First-principles data

Compound & System & Functional & Remark & Result \\
\hline
amorphous SiO$_2$ bearing 4.1 OH groups per square nanometer & C atom (in a molecule with no bond to the surface; bonded to 3 H and Si; one of 2 alike) of intact adsorbed SiMe2(NMe2)2, surface concentration Γ = 0.69 nm⁻² & HSE06 ΔSCF on r²SCAN+rVV10 geometries & its lab check passed, but had no case like this; one small patch, and a learned potential made the glass; the surface is metastable, as it has a lower form & C 1s BE (vs. E$_{vac}$ of the adsorbate-free surface, one-point calibration to experiment) 290.33 eV \\
clean RuAl(110) & C atom (in C10H9Co2O4; bonded to 2 C and 2 Co) of reacted dicobalt hexacarbonyl tert-butylacetylene (split into C10H9Co2O4 (on Al and Ru), 2 × CO (on Ru) and H (on Ru)), surface concentration Γ = 1.00 nm⁻² & r²SCAN ΔSCF on r²SCAN+rVV10 geometries & its lab check passed, but had no case like this; other products may be lower & BE(C 1s) relative to the Fermi edge with single-line experimental calibration 283.40 eV \\
gaseous bis(ethylcyclopentadienyl)ruthenium (Ru(EtCp)2) & C atom (bonded to 3 H and C; one of 2 alike), isolated molecular species & RPBE ΔSCF on r²SCAN+rVV10 geometries & its lab check passed, but lacked some of these elements & C 1s CEBE (vs. vacuum, calibrated to one measured line) 290.20 eV; C 1s BE shift from C with 4 bonded H neighbors in CH$_4$ vapor -0.64 eV \\
Ru(0001), with a quarter layer of O in hcp hollows (2×2) & C atom (in CH3Ga; bonded to 3 H and Ga) of reacted GaMe3 (split into CH3Ga (on Ru) and 2 × CH3 (on Ru)), coverage 0.99 per nm² & RPBE ΔSCF on r²SCAN+rVV10 geometries & its lab check passed, but had no case like this; other products may be lower & BE(C 1s) relative to the Fermi edge with single-line experimental calibration 283.76 eV \\
silicon (100) surface in the 2×1 reconstruction with one hydrogen atom bonded to each dimer atom & C atom (in CH3; bonded to 3 H, and to Si of the surface) of reacted GaMe3 (split into C2H6Ga (on Si) and CH3 (on Si)), surface concentration Γ = 0.85 nm⁻² & r²SCAN ΔSCF on r²SCAN+rVV10 geometries & its lab check passed, but had no case like this; other products may be lower & C 1s BE (vs. E$_{vac}$ of the adsorbate-free surface, one-point calibration to experiment) 289.09 eV \\
adsorbate-free Rh(111) & C atom (bonded to 2 F, and to 2 Rh of the surface) of intact adsorbed CF2, surface concentration Γ = 1.01 nm⁻² & RPBE ΔSCF on r²SCAN+rVV10 geometries & its lab check passed, but had no case like this & BE(C 1s) relative to the Fermi edge with single-line experimental calibration 286.93 eV \\
TiN(111), with a full layer of NH in the places of the next N & C atom (in C3H9Si; bonded to 3 H and Si; one of 3 alike) of the adsorbed product of the step N-H* + SiMe3(NMe2) → N-SiMe3* + HNMe2, coverage 1.08 per nm² & r²SCAN ΔSCF on r²SCAN+rVV10 geometries & its lab check passed, but had no case like this; an idealized termination; the product may have lower forms; the hole is probably overscreened in this small cell & BE(C 1s) relative to the Fermi edge with single-line experimental calibration 285.06 eV \\
β-Si$_3$N$_4$(0001) termination carrying 6.0 NH$_2$ + 6.0 NH per nm² & C atom (in C7H9Ru; bonded to 3 H and C) of the adsorbed product of the step N-H* + Ru(EtCp)2 → N-Ru(EtCp)* + EtCpH, surface concentration Γ = 0.67 nm⁻² & HSE06 ΔSCF on r²SCAN+rVV10 geometries & its lab check passed, but had no case like this; the product may have lower forms & C 1s BE (vs. E$_{vac}$ of the adsorbate-free surface, one-point calibration to experiment) 289.08 eV \\
0.5 ML O(3-fold hollow)/Mo(110)-(2×1) & C atom (bonded to H, C and N; one of 2 alike) of intact adsorbed imidazole, surface concentration Γ = 0.89 nm⁻² & RPBE ΔSCF on r²SCAN+rVV10 geometries & its lab check passed, but had no case like this; at best metastable, as a reacted form is lower & BE(C 1s) relative to the Fermi edge with single-line experimental calibration 285.51 eV \\
0.25 ML O(fcc)/Ir(111)-(2×2) & C atom (in C6H14NSi; bonded to H, N and 2 C; one of 2 alike) of reacted SiH3(NiPr2) (split into C6H14NSi (on Ir and O), 2 × H (on Ir) and OH (with O from the slab, with no bond to the surface)), surface concentration Γ = 0.98 nm⁻² & RPBE ΔSCF on r²SCAN+rVV10 geometries & its lab check passed, but had no case like this; other products may be lower & BE(C 1s) relative to the Fermi edge with single-line experimental calibration 284.71 eV \\
amorphous HfO2 with 6.7 OH per nm² & C atom (bonded to 2 H, C and I) of intact adsorbed EtI, coverage 0.84 per nm² & r²SCAN ΔSCF on r²SCAN+rVV10 geometries & its lab check passed, but had no case like this; one small patch, and a learned potential made the glass & C 1s BE (vs. E$_{vac}$ of the adsorbate-free surface, one-point calibration to experiment) 290.31 eV \\
clean (0001) face of Al$_2$O$_3$ in the alpha phase & C atom (bonded to H, N and C; one of 2 alike) of intact adsorbed pyridine, surface concentration Γ = 0.73 nm⁻² & HSE06 ΔSCF on r²SCAN+rVV10 geometries & less sure, as electrons probably drifted into a level that the hole pulls down & C 1s BE (vs. E$_{vac}$ of the adsorbate-free surface, one-point calibration to experiment) 292.05 eV \\